compound  symmetry  method  result
Ba₅Ge₂Br₂  No. 64  r2SCAN+rVV10  abs(CQ) for Br 7.97 MHz; highest-frequency Br NQR line 4.52 MHz
AlPdMg  No. 57  r²SCAN  abs(CQ) for Pd 56.3 MHz; highest-frequency Pd NQR line 16.5 MHz; Al-site Vzz 2.46 ×10²¹ V/m²; EFG asymmetry parameter η at the Al site 0.65; abs(CQ) for Al 8.72 MHz; highest-frequency Al NQR line 2.44 MHz